Calculated properties

Calculations on *CH3NHCCH2 → *CH2CNHCH2 + *H over Ru(0001) with optB88-vdW//rev-vdW-DF2 (remark: the same calculation in rev-vdW-DF2 missed its lab check) yield an activation barrier from the adsorbed reactant of 0.80 eV.
Calculations on wurtzite AlN with Y on 25% of the cation sites (stress-free, one quasi-random Al36Y12N48 cell, single domain) with DFT-LDA (remark: not checked against measurements) yield a piezoelectric constant e33 of 2.13 C/m², a piezoelectric constant e31 of -0.83 C/m², a piezoelectric constant e15 of -0.45 C/m² and a piezoelectric constant e31,f of a clamped film of -1.88 C/m².
Calculations on the aqueous cleavage of the Si-Si bond of SiH(OSiH3)(SiH3)-SiH3 (a cluster model of silicon's native oxide) by water (3 further explicit waters, in pure water, associative path) with LC-ωPBE-D3(BJ)/SMD//B3LYP-D4 (remark: this method missed its lab check) yield a Gibbs energy barrier at 25 °C (largest rise from the reactants or any minimum reached first) of 120.0 kJ/mol and a log10 of the Eyring rate per bond in s⁻¹ (25 °C, in pure water) of -8.2.
Calculations on an O atom (in C6H5CoO; bonded to C, and to 2 W of the surface) of reacted CoCp(CO)2 (split into C6H5CoO (on W) and CO (on W)) on bare W(110) (coverage 0.88 per nm²) with PBEsol ΔSCF on r²SCAN+rVV10 geometries (remark: its lab check passed, but had no case like this; other products may be lower) yield a core-level O 1s binding energy (from the Fermi level, calibrated to one measured line) of 531.44 eV.
With HSE06 on r²SCAN+rVV10 geometries, we obtain for polar orthorhombic (Pca21) Hf0.75Zr0.25O2 with uncompensated vacancies on 4.69% of the O sites (stress-free, one quasi-random Hf24Zr8O61 cell) (remark: not checked against measurements) a calculated band gap (counting any defect levels) of 1.73 eV.
With ωB97M-V//ωB97X-D3(BJ), we obtain for the gas-phase dissociative electron attachment e⁻ + NiPr → iPr⁻ + N (parent molecule: isopropylnitrene) (remark: not checked against measurements) a thermochemical threshold energy at 0 K of 3.43 eV.
With DFT (PBEsol), we obtain for a single B adatom on Ag(111) (remark: the same calculation in r2SCAN+rVV10 missed its lab check on barriers) a hopping diffusion barrier in the easiest direction of 0.056 eV.
With HSE06-D3//r²SCAN+rVV10, we obtain for ZnCl2 adsorbed on fluorinated bixbyite In2O3(111), with 10.1 F per nm² (coverage 0.56 per nm², intact) (remark: not checked against measurements; one of several forms of this termination) an adsorption energy (negative if bound) of -2.03 eV.
With DFT-LDA, we obtain for tetragonal P42/nmc Hf0.5Zr0.5O2 with Ge substituting 3.12% of the cations (unstressed, disorder represented by a single Zr16Hf15GeO64 quasirandom cell) (remark: not checked against measurements) a mean optical permittivity of 5.39.
Calculations on Cd on Si's site in α-quartz SiO2 (P3221) (net spin 4 μB at charge +2 and 3 μB at charge +1, in a metastable form at charge +1) with r2SCAN meta-GGA (remark: the same atoms are lower as another defect; the spin is unsure; one charge would lose its carrier to a band; such values missed their lab check) yield an effective phonon energy (charge +2, along the +2/+1 configuration coordinate) of 20 meV, a relaxation energy (charge +1, from the geometry of charge +2) of 0.66 eV, a Huang Rhys factor (charge +1, from the geometry of charge +2) of 18, an effective phonon energy (charge +1, along the +2/+1 configuration coordinate) of 22 meV and an emission width at 0 K (electron capture at charge +2) of 0.51 eV.
Calculations on NaCl-type Al0.75Sc0.25N with beryllium substituting for 18.8% of the cations and charge-balancing vacancies at 6.25% of the nitrogen positions (unstressed, disorder represented by a single Al27Sc12Be9N45 quasirandom cell) with DFT-LDA (remark: the same calculation in r2SCAN+rVV10 missed its lab check) yield an energy relative to the wurtzite phase of 31.3 meV per formula unit.
Calculations on Cu substituting for Al at the coincidence interface of Al-terminated θ-CuAl2(001) with TiN(001) (one antisite atom per 0.72 nm², matched at 1:4 surface cells, rotated by 0°, TiN strained by 0.3% and 0.3%) with r2SCAN meta-GGA (remark: this method missed its lab check; an idealized interface, with no sites tried inside the TiN) yield a Rice-Wang change in the work of separation per antisite atom (negative if embrittling) (antisite atom on the TiN fracture surface) of 2.95 eV and a change in the work of separation per area (antisite atom on the TiN fracture surface) of 0.66 J/m².
Calculations on an O atom (bonded to 1 In, 1 Ga and 1 Zn; 3.01 Å from the defect) at interstitial H (charge -1; as H on metal; nearest metals Ga at 1.6 Å, In at 2.7 Å, Ga at 2.7 Å, Ga at 2.9 Å and Zn at 2.9 Å) in amorphous InGaZnO4 of low density (5.24 g/cm³) with HSE06 on r²SCAN geometries (remark: such values missed their lab check; a learned potential made the glass; usually not the lowest form at this charge) yield a quadrupole coupling C_Q of ¹⁷O of 5.20 MHz.
Calculations on the reaction Ru(Me-amd)2(CO)2* → Ru(CH3NC(CH3)NCH2)(Me-amd)(CO)2* + H* on Ru/Si-terminated CsCl-type RuSi(110) (Me-amd: N,N'-dimethylacetamidinate) with RPBE//rev-vdW-DF2 (remark: no saddle, and the path may rise further) yield an energy of the proposed path's top relative to the gas-phase reactant of 0.90 eV.
With ωB97M-V/SMD//B3LYP-D4, we obtain for the aqueous cleavage of the Si-N bond of Si(CH3)(NH2)2-NHSiH3 (a cluster model of SiCN) by OH⁻ (3 further explicit waters, etchant at 1 mol/L, an alternative to the lowest path found, associative path) (remark: this method missed its lab check; ωB97M-V's Si-N barriers are far below those from measured etch rates) a Gibbs energy barrier at 25 °C (largest rise from the reactants or any minimum reached first) of 81.7 kJ/mol.
With r2SCAN meta-GGA, we obtain for interstitial Hf (Hf(i)) diffusion in Si (path: the lowest for long-range travel, charge +1) (remark: a change of spin could lower the barrier; this method missed its lab check) a migration volume (positive if pressure raises the barrier) of 9.4 Å³, a slope of the migration barrier with tensile biaxial strain in the (001) plane of -72 meV/%, a slope of the migration barrier with tensile strain under uniaxial stress along [110] (minimum over orientations) of -77 meV/% and a slope of the migration barrier with tensile strain under uniaxial stress along [110] (maximum over orientations) of 9 meV/%.
Calculations on the etch step (*N)3Si(NH2) + HF(g) + NH3(g) → (*N)3SiF + NH3(g) + NH3(g) (HF replacing NH2, with NH3 as the proton's relay) on a-Si3N4 with 4.3 NH2/nm² and 4.3 NH/nm² (initial coordination shell of the reacting Si: 4 N at 1.72, 1.75, 1.77 and 1.77 Å, scissile bond 1.72 Å, supercell area 1.16 nm²) with RPBE//r²SCAN+rVV10 (remark: r2SCAN+rVV10 missed its lab check on barriers; a lower adsorbed state, with the proton already passed, may exist; a proton is already shared or passed in the adsorbed state; its edge-sharing tetrahedra may be unusually reactive; one patch of a glass that a learned potential made; one site of one small amorphous model; the surface is metastable, as it has a lower form) yield an activation barrier (from the adsorbed state) of 1.22 eV.
With PBE0-D3(BJ), we obtain for the gas-phase reaction Ni(CO)4 → Ni(CO)3 + CO (remark: the same calculation in ωB97M-V missed its lab check) a reaction enthalpy at 298 K of 111.9 kJ/mol and a reaction entropy at 298 K and 1 bar of 160 J/(mol K).
Calculations on an O atom (neighbours In at 2.11 Å (which has 6 O), In at 2.12 Å (6 O), In at 2.14 Å (5 O), In at 2.32 Å (6 O); 3.54 Å from the defect) at an O vacancy (charge +2; the missing O was bonded to 3 In; nearest metals In at 1.9 Å, In at 2.2 Å, In at 2.6 Å, In at 3.5 Å and In at 3.7 Å) in a-InGaZnO (In:Ga:Zn = 10:1:1) (broadening = 1 eV, energy calibrated to expt. ZnO peak) with r²SCAN with half a core hole (remark: not checked against measurements; a learned potential made the glass; the structure isn't a minimum in HSE06; includes a lasting rearrangement of the glass) yield a peak cross-section of the O K-edge absorption (1st of 2 peaks) of 1.30 Mb and a peak cross-section of the O K-edge absorption (2nd of 2 peaks) of 1.04 Mb.
With PBE0-D3(BJ)//ωB97X-D3(BJ), we obtain for the gas-phase EI fragmentation CHFI2 + e⁻ → [CHFI]⁺ + I + 2e⁻ a thermochemical threshold energy at 0 K of 10.21 eV.
Calculations on an O atom (bonded to 3 In and 1 Zn; 2.71 Å from the defect) at interstitial H (charge -1; as H on metal; nearest metals In at 1.9 Å, In at 2.0 Å, In at 2.2 Å, Zn at 2.9 Å and Ga at 3.2 Å) in a-InGaZnO (In:Ga:Zn = 2:2:1) with LAK on r²SCAN geometries (remark: such values missed their lab check; a learned potential made the glass; usually not the lowest form at this charge) yield a quadrupole coupling C_Q of ¹⁷O of -2.27 MHz.
With B2GP-PLYP-D3(BJ)//ωB97X-D3(BJ), we obtain for the dipolar dissociation (DD) channel e⁻ + SnH3(NiPr2) → H⁻ + [SnH2(NiPr2)]⁺ + e⁻ (gas phase) (remark: not checked against measurements) a thermochemical threshold energy at 0 K of 8.66 eV.
With transition-state theory on optB88-vdW//r²SCAN+rVV10, we obtain for the reaction NH2* + aniline → NHPh* + NH3 on AlN(0001), with NH2 on three in four of the top Al atoms and NH3 on the rest (1.00 nm² cell, gas at 10 Pa) (remark: r2SCAN+rVV10 missed its lab check on sticking probabilities; a higher saddle may lie on the way; other bonds change too; the polar slab has an unscreened field; the saddle may be that of another motion) a log10 of the net rate per site in s⁻¹, ignoring competing reactions (150 °C) of -13.6, a log10 of the net rate per site in s⁻¹, ignoring competing reactions (250 °C) of -11.1, a log10 of the net rate per site in s⁻¹, ignoring competing reactions (350 °C) of -9.4 and a log10 of the net rate per site in s⁻¹, ignoring competing reactions (450 °C) of -8.2.
Calculations on the model's 35 Si atoms bonded to four O in the amorphous SiO2 in a stack of amorphous Hf0.5Zr0.5O2 film on amorphous SiO2 with PBEsol on HSE06 geometries (remark: atoms' shifts narrowly missed their lab check; one small model of the interface; the frozen core made Si's shifts 12% too large in test molecules) yield a mean initial-state Si 2p binding-energy shift (relative to the mean line inside the amorphous SiO2) of -0.02 eV, a lowest initial-state Si 2p binding-energy shift (relative to the mean line inside the amorphous SiO2) of -0.61 eV and a highest initial-state Si 2p binding-energy shift (relative to the mean line inside the amorphous SiO2) of 0.49 eV.
Calculations on the reaction Nb(N(CH3)2)5(g) + 2 SiCl4(g) + 3/2 H2(g) → NbSi2(s) + 5 HCN(g) + 5 CH4(g) + 8 HCl(g) with optB88-vdW//rev-vdW-DF2 (remark: this method missed its lab check, putting depositions too far uphill) yield an electronic reaction energy of 11.87 eV, a reaction free energy with each gas at 1 bar (200 °C) of 1.00 eV, a reaction free energy with each gas at 1 bar (300 °C) of -1.00 eV and a reaction free energy with each gas at 1 bar (400 °C) of -2.99 eV.
Calculations on a Ga(N) center in GaN (charge +1, spin 3/2, about C3v symmetry, nucleus: Ga with 4 N at 1.92 to 1.96 Å, 4.94 Å from the atom with the most spin, mean of 3 alike) with HSE06 hybrid DFT yield a quadrupole coupling eQVzz/h of ⁶⁹Ga of -10.8 MHz, a field-gradient asymmetry η of 0.70, a net spin on the atom (in its Voronoi cell) of 0.007 electrons, a net s spin on the atom (in its PAW sphere) of 0.001 electrons, a net p spin on the atom (in its PAW sphere) of 0.005 electrons and a net d spin on the atom (in its PAW sphere) of 0.002 electrons.
Calculations on the gas-phase dissociative ionization e⁻ + AlH(NEtMe) → Al(NEtMe) + H⁺ + 2 e⁻ with B2GP-PLYP-D3(BJ)//ωB97X-D3(BJ) (remark: not checked against measurements) yield a thermochemical threshold energy at 0 K of 15.31 eV.
Calculations on interstitial Hf in HfSi (Pnma) with RPBE (remark: the same calculation in r2SCAN missed its lab check on diffusion in compounds; its lowest form is Hf on Si's site plus Si interstitial; a lower path may exist) yield a migration barrier (along a) of 1.95 eV, an activation energy of diffusion, formation plus migration (along a, stoichiometric crystal at 300 °C) of 9.32 eV, a migration barrier counted from the lowest metastable state on its path (along a) of 0.39 eV, a migration barrier (along b) of 1.86 eV, an activation energy of diffusion, formation plus migration (along b, stoichiometric crystal at 300 °C) of 9.23 eV and a migration barrier counted from the lowest metastable state on its path (along b) of 0.30 eV.
With r2SCAN meta-GGA, we obtain for a Zr(In) center in InAs (defect charge of +1) a distance from Zr to As (the 4 nearest As) of 2.62 Å.
Calculations on tetragonal HfCuSi2 (#129) (r²SCAN geometry) with r2SCAN meta-GGA yield a product ρλ of resistivity and mean free path (constant mean free path, along a) of 12.9 ×10⁻¹⁶ Ω m², a product ρλ of resistivity and mean free path (constant mean free path, along c) of 20.5 ×10⁻¹⁶ Ω m² and a product ρλ of resistivity and mean free path (constant mean free path, from the conductivity's mean over directions) of 14.7 ×10⁻¹⁶ Ω m².
With rev-vdW-DF2, we obtain for an ordered monolayer of the carboxylic acid C11H5F17O2 (R-COOH → RCOO* + H*, R = 1H,1H,2H,2H-perfluorodecyl, H* on a surface anion) on bare m-HfO2(-111) surface (3-molecule cell, 3.44 molecules/nm²) a number of gauche bonds in the tails of 1 per cell, a mean number of bonds to the surface of 2 per molecule and a mean bond length from the molecule's O to the surface's Hf of 2.23 Å.
Calculations on tetrakis(dimethylamido)hafnium adsorbed on a full inhibitor layer of acetic acid (bound by AcOH → C2H3O2* + ½ H2; 6.7 per nm²) on bare copper(111) (at a gas pressure of 10 Pa, in a 1.48 nm² simulation cell) with transition-state theory on rev-vdW-DF2//r²SCAN+rVV10 (remark: not checked against measurements; with estimated vibrations) yield a log10 of the equilibrium fractional coverage by the intact molecule, ignoring reactions (250 °C) of -11.6.